First-principles data

Compound	Symmetry	Theory	Density [g/cm³]	Energy above competing phases [meV/atom]	Cohesive energy [eV/atom]	experimental value
brucite magnesium hydroxide	P-3m1	r²SCAN+rVV10	2.47	-21	4.35	density = 2.4 g/cm³ (brucite), cohesive energy = 2007 kJ/mol, or 4.16 eV per atom (standard enthalpy of atomization)